Calculated properties

ordered Hg0.2Zn0.8S [I-4m2] by PBEsol → electron band mass 0.14 m_0
Au3TaSSe3 [R3m] by PBEsol → electron band mass 0.18 m_0
Ag2HgSiS2Se2 [C2] by PBEsol (remark: doubtful: the gap is so narrow that the bands may be inverted) → electron band mass 0.10 m_0
AgTlGeBr6 [P312] by AM05 → electron band mass 1.14 m_0
RbLi2As [R-3m] by PBEsol → electron band mass 0.15 m_0
SrGe2Br6 [C2/m] by vdW-DF-C09 → electron band mass 0.57 m_0
Bi2ZrO5 [Cmc21] by PBEsol (remark: doubtful) → electron band mass 0.50 m_0
Na4AuBr2Cl [P2/m] by r²SCAN → electron band mass 0.36 m_0